Calculated properties

## OH-covered a-SiO2 with 4.1 OH nm⁻², reaction O-H* + Si2Cl6 → O-Si(SiCl3)Cl2* + HCl (first ligand exchange; SiCl3 = trichlorosilyl), 1.45 nm² simulation cell
r²SCAN+rVV10 results
remark: one patch of a glass that a learned potential made
ΔZPE‡ (transition state minus adsorbed state): -0.01 eV
zero-point energy correction to the transition-state energy relative to the separated reactants: 0.00 eV
ZPE contribution to the adsorption energy of the precursor state before reaction: 0.02 eV
ΔE_ZPE of the overall reaction, from separated reactants to separated products: -0.13 eV

## Si(001)-(2×1)-H surface, reaction SiHCl(g) + H* → SiH2Cl* (insertion in a surface bond) at a surface Ge atom next to Si, 2.36 nm² simulation cell
r²SCAN+rVV10 results
ΔZPE‡ (transition state minus adsorbed state): -0.03 eV
zero-point energy correction to the transition-state energy relative to the separated reactants: 0.03 eV
ZPE contribution to the adsorption energy of the precursor state before reaction: 0.06 eV
ΔZPE of reaction (separated reactants → product): 0.11 eV

## H/Si(110) surface, H-covered everywhere but the reaction site, reaction PH3(g) → PH2* + H* (dissociative adsorption) at two bonded surface atoms (bare Si and bare Si), 1.25 nm² simulation cell
r²SCAN+rVV10 results
ΔZPE‡ (transition state minus adsorbed state): -0.11 eV
zero-point energy correction to the transition-state energy relative to the separated reactants: 0.00 eV
ZPE contribution to the adsorption energy of the precursor state before reaction: 0.11 eV
ΔZPE of reaction (separated reactants → product): 0.07 eV